{"compound": "HfSiO4", "space_group": "I41/amd", "system": "F on O's site next to Ti on Hf's site, in its lowest form at each charge", "method": "HSE06", "remark": "not checked against measurements", "relaxation volume in charge state 0 [Å³]": -0.7}
{"compound": "rutile tin dioxide", "system": "Ga_Sn–Nb_Sn complex, charge-state-specific ground-state geometry", "method": "HSE06", "remark": "not checked against measurements", "relaxation volume in charge state 0 [Å³]": -6.5, "dE_f/dε for biaxial strain in the (001) plane, tension positive, q = 0 [meV/%]": 72, "slope of defect formation energy vs. axial tensile strain, uniaxial stress in the [100] direction, q = 0 [meV/%]": 15}
{"compound": "diamond cubic silicon", "system": "Pt_Si–Se_Si complex, charge-state-specific ground-state geometry", "method": "DD-r2SCAN", "defect relaxation volume in charge state +1 at E_F = E_VBM [Å³]": 2.6, "relaxation volume in charge state +1 with the Fermi level at the conduction band minimum [Å³]": -0.1, "biaxial strain coefficient of the defect formation energy ((001) plane, tensile positive), lowest value over all orientations, charge state +1, Fermi energy at the valence-band edge [meV/%]": -69, "(dE_f/dε_∥)_max over orientations, (001) biaxial strain, tension positive, q = +1, E_F = E_VBM [meV/%]": 4, "dE_f/dε for uniaxial stress ∥ [110] (ε > 0 in tension, q = +1, E_F = E_VBM, min. over orientations) [meV/%]": -58, "max ∂E_form/∂ε for [110] uniaxial stress, tension positive, maximum taken over orientations, charge state q = +1, ε_F = VBM [meV/%]": 62}
{"compound": "rutile GeO2", "space_group": "P42/mnm", "system": "interstitial S, in the lowest form on its migration path", "method": "r2SCAN", "remark": "a rival form or path lies close; not checked against measurements", "defect relaxation volume in charge state +2 at E_F = E_VBM [Å³]": 20.3, "relaxation volume in charge state +2 with the Fermi level at the conduction band minimum [Å³]": 36.7}
{"compound": "3C-gallium phosphide", "system": "Ni_Ga defect, charge-state-specific ground-state geometry", "method": "r2SCAN", "remark": "not checked against measurements", "defect relaxation volume in charge state -1 at E_F = E_VBM [Å³]": -6.7, "relaxation volume in charge state -1 with the Fermi level at the conduction band minimum [Å³]": -3.6, "rate of change of the formation energy with equibiaxial tensile strain in (001), charge -1, Fermi level at the top of the valence band [meV/%]": 42, "dE_f/dε for uniaxial stress ∥ [110] (ε > 0 in tension, q = -1, E_F = E_VBM, min. over orientations) [meV/%]": 3, "max ∂E_form/∂ε for [110] uniaxial stress, tension positive, maximum taken over orientations, charge state q = -1, ε_F = VBM [meV/%]": 38}
{"compound": "monoclinic hafnium oxide", "space_group": "P21/c", "system": "Nb_Hf–Sc_Hf complex, charge-state-specific ground-state geometry", "method": "r2SCAN", "remark": "not checked against measurements", "defect relaxation volume in charge state -1 at E_F = E_VBM [Å³]": 0.3, "relaxation volume in charge state -1 with the Fermi level at the conduction band minimum [Å³]": -0.5}
{"compound": "alpha-Al2O3", "space_group": "R-3c", "system": "Ge on Al's site next to Zn on Al's site, in its lowest form at each charge", "method": "HSE06", "remark": "not checked against measurements", "relaxation volume in charge state 0 [Å³]": 6.3, "dE_f/dε for biaxial strain in the (001) plane, tension positive, q = 0 [meV/%]": -178, "slope of defect formation energy vs. axial tensile strain, uniaxial stress in the [100] direction, q = 0 [meV/%]": -62}
{"compound": "zincblende aluminum arsenide", "space_group": "F-43m", "system": "Te_As–v_As complex, charge-state-specific ground-state geometry", "method": "r2SCAN", "remark": "not checked against measurements", "relaxation volume in charge state 0 [Å³]": -11.9, "lower bound over defect orientations of the formation energy change per unit tensile biaxial strain in the (001) plane, defect charge 0 [meV/%]": -21, "largest (most positive or least negative) strain derivative of the formation energy among defect orientations, (001) biaxial tension, q = 0 [meV/%]": 220, "strain derivative of the defect formation energy for uniaxial stress along [110] (tensile strain positive), charge state 0, minimum over defect orientations [meV/%]": -28, "strain derivative of the defect formation energy for uniaxial stress along [110] (tensile strain positive), charge state 0, maximum over defect orientations [meV/%]": 122}